{"compound": "alpha-quartz SiO2", "space_group": "P3221", "system": "Mg on Si's site next to a vacancy of O, charge 0, atom: O with 3 Si at 1.77 to 1.82 Å, 1.8 Å from the defect", "method": "PBEsol ΔSCF on r²SCAN geometries", "remark": "such values missed their lab check; an unsure alignment", "ΔBE(O 1s) vs. defect-free bulk [eV]": 2.37}
{"compound": "amorphous InGaZnO4", "system": "O atom (neighbours Ga at 2.03 Å (which has 5 O), Zn at 2.06 Å (4 O), In at 2.09 Å (5 O), In at 2.32 Å (6 O); 2.78 Å from the defect) at an O vacancy holding one H (charge +1; as H on metal; the missing O was bonded to 1 In, 1 Ga and 2 Zn; nearest metals Ga at 1.9 Å, In at 2.3 Å, Zn at 2.6 Å, Zn at 3.1 Å and In at 3.6 Å)", "method": "r²SCAN ΔSCF", "remark": "not checked against measurements; a learned potential made the glass; includes a lasting rearrangement of the glass; without the cell's charged background, about 0.2 eV higher per unit of positive charge", "oxygen 1s core-level binding energy minus its mean value in the film without defects [eV]": 0.07}